Computed values

1. tetragonal Al2Co3Fe (#123), Cu_Co (8-fold site), 1 in 12: HSE06 (remark: doubtful: the cells may be in different spin or electronic states, so their differences needn't come from the stated change) density of states within about 0.4 eV of the Fermi level 0.232 states/eV per atom, spin polarisation near the Fermi level 13.53 %, net spin moment of the cell 24.93 μB
2. gamma-InSe, Y_In (site 1 of 2), 1 in 14: rVV10 computed gap between filled and empty levels 0.042 eV
3. hexagonal AuLaSn(11-20) slab (#186), 7.1 Å film: HSE03 density of states within about 0.2 eV of the Fermi level 0.588 states/eV per atom
4. hexagonal AsCuZn(11-20) slab (#186), 8.2 Å film: HSE06 computed band gap 0.8 eV